DFT results

| compound | space group | case | theory | remark | result |
|---|---|---|---|---|---|
| Ga₄PSb₃ | R3m | - | DFT (PBEsol) | - | electronic density of states near the Fermi level (within about 0.2 eV) 0.045 states/eV per atom |
| cadmium platinum tin oxide (CdPtSn₂O₆) | Cmmm | under 3 GPa | DFT (r2SCAN) | - | electronic density of states near the Fermi level (within about 0.2 eV) 0.058 states/eV per atom |
| Ir2GaAl | P4/mmm | - | DFT (PBEsol) | - | electronic density of states near the Fermi level (within about 0.2 eV) 0.392 states/eV per atom; mean Fermi speed 3.472 10⁵ m/s; G_H 67.23 GPa; modulus of elasticity (Hill average) 184.9 GPa; stiffness matrix element C11 291.0 GPa; stiffness matrix element C12 225.8 GPa |
| Mo₃Cu intermetallic | Pm-3n | - | DFT (r2SCAN) | doubtful: the average over energy may be far from the value at the Fermi level itself, and can even change the other way | electronic density of states near the Fermi level (within about 0.2 eV) 0.720 states/eV per atom |
| TaPt₂ intermetallic | Cmcm | - | DFT (PBEsol) | - | electronic density of states near the Fermi level (within about 0.2 eV) 0.445 states/eV per atom |
| La2Sc3P4As | Imm2 | - | SCAN | - | electronic density of states near the Fermi level (within about 0.2 eV) 0.082 states/eV per atom |
| scandium silicide (ScSi₂) | Cmcm | - | DFT (LDA) | - | electronic density of states near the Fermi level (within about 0.2 eV) 0.362 states/eV per atom |
| Sn₂BiSbSe₅ | R3m | - | DFT (LDA) | - | electronic density of states near the Fermi level (within about 0.2 eV) 0.118 states/eV per atom |